Simulation summary

gas-phase dissociative electron attachment e⁻ + BCl3(NCMe) → BCl2(NCMe)⁻ + Cl, NCMe: acetonitrile by ωB97M-V//ωB97X-D3(BJ) (remark: not checked against measurements) => thermochemical threshold energy at 0 K 2.11 eV
oxygen vacancy in Ru(0001)/a-HfO2/Ru(0001) stack, N = 10.5×10¹³ cm⁻², a-HfO2 site coordinated to 3 Hf, 7.5 Å from the electrode's outermost plane at interface 1 by DFT-r2SCAN (remark: one site in one model; the defect moves or rebonds away from this site; includes a wider rearrangement of the stack; a lone defect's would differ; not checked against measurements) => formation energy at the electrode's Fermi level (against O2 molecules) 3.32 eV, scavenging energy to move this site's O into the electrode (negative if favourable) (between the electrode's inner atoms) 4.23 eV, energy to move this site's O to the nearer interface (negative if favourable) -0.33 eV
one N atom replacing one O atom in amorphous In-Ga oxide (In:Ga atomic ratio 1:1), mean of the values at the individual sites by HISS (remark: a learned potential made the glass; not checked against measurements, and a related check on crystals missed) => transition level below conduction band (+1/-1) 1.12 eV, transition level above valence band (+1/-1) 2.51 eV
diamond cubic Si, Al(i) defect, lowest-energy configuration for each charge state by DFT-r2SCAN => isotropic principal value of the elastic dipole (positive if it expands the crystal) (charge +2, Fermi level at the valence band top) 7.3 eV
isolated neutral Cr–As diatomic system, lowest-energy electronic state found by scalar-relativistic r2SCAN => highest occupied orbital energy (1.2 Å apart) -3.95 eV, highest occupied orbital energy (1.3 Å apart) -3.76 eV, highest occupied orbital energy (1.4 Å apart) -3.89 eV, highest occupied orbital energy (1.5 Å apart) -4.41 eV, highest occupied orbital energy (1.6 Å apart) -4.81 eV, highest occupied orbital energy (1.8 Å apart) -5.13 eV
isolated neutral Mg–K diatomic system, head-on approach along the lowest potential curve found, at the stated c.m. energy by scalar-relativistic CCSD(T) (remark: not checked against measurements) => distance of closest approach (at 1000 eV) 0.415 Å, distance of closest approach (at 3000 eV) 0.2514 Å
amorphous oxide with a metal composition of In:Ga:Zn = 3:1:2, In atom (bonded to 6 O; 3.45 Å from the defect) at interstitial H (charge +1; as a hydroxyl; nearest metals In at 2.4 Å, In at 2.6 Å, In at 2.8 Å, In at 2.9 Å and In at 3.4 Å) by LAK on r2SCAN geometries (remark: such values missed their lab check, which had only other elements; a learned potential made the glass) => quadrupole coupling C_Q of ¹¹⁵In 202 MHz
Cu (space group Fm-3m), step along [011] on the (100) surface, unreconstructed, one layer high by DFT-PBEsol (remark: the same calculation in r2SCAN+rVV10 missed its lab check) => step formation energy per length (extrapolated to an isolated step from terraces 3.8 to 13.9 Å wide) 63.7 meV/Å